First-principles data

HSE predicts that a complex of a Ca-on-Al substitution and a Mg-on-Al substitution in wurtzite AlN (charge -1, spin 1/2, about Cs symmetry, nucleus: Al with 4 N at 1.88 to 1.90 Å, 3.22 Å from the atom with the most spin) has a ²⁷Al CQ of 2.27 MHz, an asymmetry parameter η of 0.16 and a net unpaired spin inside the atomic Voronoi polyhedron of -0.002 electrons.

r²SCAN on HSE06 geometries predicts that a Cr-on-Al substitution in α-Al2O3 [R-3c] (charge -1, spin 2, about C1 symmetry, nucleus: Al with 6 O at 1.86 to 1.99 Å, 3.46 Å from the atom with the most spin) has a ²⁷Al CQ of -3.99 MHz and a net unpaired spin inside the atomic Voronoi polyhedron of 0.003 electrons.